## O4TiV (space group #65)
r2SCAN+U with the gap of HSE06, with independent particles results
thin-film extinction coefficient (k) at λ = 248 nm: 1.45
thin-film refractive index (n) at λ = 248 nm: 2.85

## Ba2F6OTi (space group #9)
TASK results
excess of the minimum direct energy gap over E_g (DFT, TASK functional): 0.00 eV

## Ba2NiZn (space group #160)
r2SCAN+rVV10 results
bulk elastic modulus: 18 GPa

## Cu2CdSiSe2S2 (space group C2), temperature: 600, carriers: holes, doping: 19
r²SCAN results
AMSET input longitudinal modulus: 112 GPa

## Co2FeO4 (space group #74)
Meep, on r2SCAN+U with the gap of HSE06 results
polarization extinction ratio (PER) of the wire grid at 365 nm: 3.5 dB
wire grid polarizer transmission (365 nm): 91 %

## ZnMoO4 (space group P2/c)
r2SCAN+U results
magnetization M: 0.00 Bohr magnetons per atom

## TiNiSi-type RuScSi
PBEsol results
volume: 15.7 Å^3/atom

## Cu6Li (space group #148)
r²SCAN results
product of bulk resistivity and electron mean free path: 8.4 10⁻¹⁶ Ω m²
best-axis resistivity scaling figure of merit ρ_0 × λ: 8.4 10⁻¹⁶ Ω m²
ρ × λ (worst-case axis): 8.5 10⁻¹⁶ Ω m²
spin polarization P of the electric current (P < 0 for minority spin): 0.00 %